Formula	Space group	Theory	Electron density of states mass [m_e]	Effective density of conduction states at 300 K [per cm³]	Distance to the next conduction band [eV]	Hole mass [m_e]	Hole density of states mass [m_e]	Effective density of valence states at 300 K [per cm³]
Ta$_{3}$SeBr$_{6}$Cl	P3m1	r²SCAN+rVV10	5.5	3.3e+20	0.94	7.9	10	8e+20
Na$_{2}$MgPt$_{2}$O$_{6}$	C2/m	r2SCAN meta-GGA	3.1	1.4e+20	0.43	2.1	2.5	1e+20